Q: What does DFT-HSE06 give for Cs3KRb2S6 [Imm2, #44] (remark: doubtful: it includes the strain energy of another functional's geometry)?
A: The energy of mixing from CsRbS2 and CsKS2 in the Imm2 structure is -0.027 meV/atom.